With GGA-PBEsol, we obtain for VOs (space group Pm3̄m) a ΔEf of -0.23 eV per atom.

With r2SCAN meta-GGA, we obtain for Ba₃Li₂Zn (space group P4/mmm) a mass density of 3.386 g/cm3, an average nearest-neighbor distance of 3.689 Å, a lattice parameter along the a axis of 4.244 Å, a cell parameter along the c axis of 13.37 Å and an average distance from the Li site to its 14 nearest neighbors of 4.055 Å.

Calculations on Sc₂GaN₃ (space group I4/mmm) ((001)-plane biaxial strain: +2%) with r2SCAN meta-GGA yield a calculated electronic band gap of 0.87 eV.

Calculations on In2Al2PAs3 (space group R3m) with PET-OMAD-S (machine-learned potential) yield an average lattice thermal conductivity at 300 K of 12.00 W/mK, a phonon thermal conductivity κph in the plane normal to c at 300 K of 14.80 W/mK, a lattice contribution to the c-axis thermal conductivity at 300 K of 6.392 W/mK and an orientation-averaged phonon thermal conductivity at 300 K for isotopically pure material of 12.00 W/mK.

Calculations on PbGe7 (space group Pmm2) with r2SCAN meta-GGA yield an electronic DOS in a window of about ±0.2 eV centered on the Fermi energy of 0.042 states/eV per atom.

Calculations on Co₄PtAl₅ (space group P4/mmm) with MACE-MPA-0 (machine-learned potential) yield a shear modulus (VRH average) of 87.43 GPa, an aggregate Young's modulus Y (VRH) of 227.7 GPa, a single-crystal elastic constant C11 of 287.2 GPa, a single-crystal elastic constant C12 of 133.3 GPa, a single-crystal elastic constant C13 of 162.3 GPa and a single-crystal elastic constant C33 of 239.7 GPa.

Calculations on Ir₆Zn₃ZrAl₂ (space group Immm) (+1.5% equibiaxial strain in (100), other strain components zero) with r2SCAN meta-GGA yield an average nearest-neighbor distance of 2.629 Å, a distance from zirconium to the closest atom in its first coordination shell of 2.728 Å and a distance from zirconium to the furthest atom in its first coordination sphere of 3.101 Å.

Calculations on CaZnOS (space group P63mc) with HSE06 hybrid DFT yield a calculated smallest direct gap of 3.960 eV. Measurements on CaZnOS (P63mc) find a band gap of 3.7 eV (hexagonal).

With DFT-LDA, we obtain for Sc3IrGa5 (space group P-62m) an atomic volume of 16.5 Å³/atom.

Calculations on Ba₂IrZnO₆ (space group Fm3̄m) (+2% equibiaxial strain in (001), other strain components zero) with HSE06 hybrid DFT (remark: not the ground state) yield a calculated electronic band gap of 1.59 eV.

With r2SCAN meta-GGA, we obtain for BeCd₃STe₃ (space group R3m) a ΔEf of -0.53 eV per atom.

With DFT-LDA, we obtain for Cd3HgS3Se (space group R3m) a conduction-band effective mass of 0.04 mₑ.

Calculations on ordered HfSe₁.₅Te₀.₅ (space group P3m1) with HSE06+D3(BJ) yield a calculated electronic band gap of 0.00 eV.

With r2SCAN meta-GGA, we obtain for Ga5N4Sb (space group R3m) (remark: doubtful) an electronic DOS in a window of about ±0.2 eV centered on the Fermi energy of 0.126 states/eV per atom.

Calculations on BCl (space group P4₂/nmc) with HSE06+BSE yield a binding energy of the lowest Q = 0 exciton of 2.562 eV and a spectral position of the lowest-energy bright exciton of 3.076 eV.

With r2SCAN-L, we obtain for stannite-type CZGS (remark: doubtful: it includes the strain energy of another functional's geometry) a ΔEf of -0.54 eV per atom.

Calculations on CuGaSn (space group F-43m) with SevenNet-l3i5 (machine-learned potential) yield a lowest zone-center optical phonon frequency (negative if imaginary) of 88.72 cm-1.

With HSE06 hybrid DFT, we obtain for TaW₂B₆ (space group R3̄m) (remark: doubtful: the cell and its end members may not have kept one structure) an alloy formation enthalpy from the P6/mmm parent compounds TaB₂ and WB₂ of -22.38 meV/atom.

With HSE06 hybrid DFT, we obtain for mercury peroxide (space group Pa3̄) (at p = 5 GPa) (remark: doubtful) a calculated electronic band gap of 1.01 eV.

With LAK, we obtain for InYAl (space group P6₃/mmc) an electronic DOS in a window of about ±0.2 eV centered on the Fermi energy of 0.371 states/eV per atom.

Calculations on Ca₂Co₃Pt (space group R3̄m) with r2SCAN meta-GGA yield a mass density of 7.569 g/cm3, an average nearest-neighbor distance of 2.685 Å, a lattice parameter along the a axis of 5.000 Å, a cell parameter along the c axis of 13.74 Å and an average distance from the Pt site to its 12 nearest neighbors of 2.829 Å.

Calculations on Cs₃NaMoWO₈ (space group P3m1) ((0001)-plane biaxial strain: +0.5%) with GGA-PBEsol yield an E(ε) − E(0) of 0.191 meV/atom and a direction-averaged in-plane stress σip (positive for tension) of 0.302 GPa.

Calculations on RbAlSe2 (space group I4/mcm) with GW (G0W0 from HSE06) yield a calculated smallest direct gap of 4.715 eV.

Calculations on Ca6SnO8 (space group Fm-3m) (at 1.5 GPa) with r2SCAN meta-GGA yield a lattice parameter along the a axis of 9.506 Å, a mass density of 3.767 g/cm3, an average nearest-neighbor distance of 2.249 Å, a distance from oxygen to the closest atom in its first coordination shell of 2.104 Å, a distance from oxygen to the furthest atom in its first coordination sphere of 2.377 Å and a ΔV/V of -1.327 %.